compound	space group	case	method	remark	result
gas-phase dissociative electron attachment e⁻ + GaH3(NMe3) → GaH3⁻ + NMe3	-	-	ωB97M-V//ωB97X-D3(BJ)	not checked against measurements	thermodynamic energy threshold E_thr at 0 K 0.81 eV
H-saturated Si(100)-(2×1) dimer surface, one H per dimer atom	-	reaction Si-H* + MgCp2 → Si-Mg(C5H5)* + CpH (ligand exchange on a hydrogen-ended surface), 1.18 nm² cell	transition-state theory on rev-vdW-DF2//r²SCAN+rVV10	not checked against measurements	log10 of the rate constant in s⁻¹ from the adsorbed state at 100 °C -3.2; log10 of the rate constant in s⁻¹ from the adsorbed state at 200 °C 0.2; log10 of the rate constant in s⁻¹ from the adsorbed state at 300 °C 2.5; log10 of the rate constant in s⁻¹ from the adsorbed state at 400 °C 4.0
4H-carborundum	#186	Pd replacing C, on the 2b site with 4 Si neighbours at a mean 1.88 Å	G0W0 from r²SCAN + r²SCAN relaxation energies	less sure for a partly filled d or f shell; the host's gap may be too narrow; not converged with the cell's size; not checked against measurements	transition level ε(2+/1+) measured from the VBM 1.77 eV; transition level ε(1+/0) measured from the VBM 2.26 eV
clean Cu(111) surface versus an a-Ta2O5 surface with 4.7 OH groups per nm²	-	initial uptake of HfCl4 after the inhibitor ethanol (100 Pa; a layer with a one-molecule gap in each cell wherever it stays), precursor at 10 Pa	transition-state theory on r²SCAN+rVV10 (no better than guessing on published processes)	this method missed its lab check on sticking probabilities; first steps on ideal surfaces, not a film's selectivity; one patch of a glass that a learned potential made; the limits are for a further step that takes 1 s or no time; the slab has a lower form; this approach missed its lab check on selectivity; uptake on Ta2O5 may be too low	lower limit of log10 of the uptake-rate ratio Cu(111)/Ta2O5 at 150 °C -3.0; upper limit of log10 of the uptake rate on Cu(111) over that on Ta2O5 at 150 °C 0.0
amorphous MoO3 with an OH density of 4.1 nm⁻², as a model of native Mo oxide	-	reaction [C2H3O2]* + HfCl4 → Cl* + [C2H3O2]HfCl3* at a full inhibitor layer of acetic acid (bound by AcOH + OH* → C2H3O2* + H2O; 4.1 per nm²), 1.46 nm² cell, gas at 10 Pa	transition-state theory on r²SCAN+rVV10	not checked against measurements; a lower path may exist; a structure isn't fully relaxed; a surface atom is drawn up, over an unknown barrier; from a constrained structure, not a true saddle; in the adsorbed product the ligand only bridges to the surface; one patch of a glass that a learned potential made; other bonds change too; the reference layer relaxed to a lower form; with estimated vibrations	log10 of the reverse rate constant in s⁻¹ at 250 °C 6.0
a-GaZnO (Ga:Zn = 5:1)	-	Ga atom (bonded to 4 O; 3.20 Å from the defect) at an O vacancy (charge +2; the missing O was bonded to 3 Ga and 1 Zn; nearest metals Ga at 2.1 Å, Ga at 2.3 Å, Ga at 2.8 Å, Zn at 2.9 Å and Ga at 3.1 Å)	r²SCAN	not checked against measurements; a learned potential made the glass; includes a lasting rearrangement of the glass; without the cell's charged background, about 0.2 eV higher per unit of positive charge; with the core hole its sign may differ	initial-state Ga 1s core-level binding energy shift relative to the Ga average in the defect-free film 0.10 eV; initial-state Ga 1s core-level binding energy shift relative to the same atom in the defect-free structure 0.35 eV
4H polytype of SiC (P6₃mc) with aluminum substituted for 2.78% of its silicon atoms (1.3×10²¹ dopants per cm³)	-	periodic array of neutral dopants, site beside 4 C (hexagonal), at the undoped r2SCAN lattice, site symmetry 3m, no spin-orbit coupling	r²SCAN	the same calculation in HSE06 missed its lab check; another form is close in energy, and other methods may prefer it	optical m* (undoped host, RBA, same hole density p) 1.07 mₑ; unscreened plasma energy Ep for an equal density of holes in the frozen band structure of the undoped crystal 1.32 eV
otherwise clean Si0.75Ge0.25(001)-2×1, strained to the lattice of Si (−1.0%)	-	reaction Cl* + H* → HCl(g) (recombinative desorption) at the two atoms of one dimer (Si-Cl and Si-H), 2.36 nm² cell	HSE06-D3(BJ)//r²SCAN+rVV10	r2SCAN+rVV10 missed its lab check on barriers; a lower path may exist; no saddle was found; one random arrangement of the alloy	Ea 2.78 eV